Simulation summary

When Y2ThPt in Pnma is calculated with DFT-r2SCAN, the crystal density is 8.70 g cm⁻³, the atomisation energy per atom is 5.66 eV atom⁻¹ and the DOS at EF is 1.056 per eV per atom.

When NASICON-type MgTi4(PO4)6 is calculated with DFT-HSE06, the average volume per atom is 12.5 Å3/atom.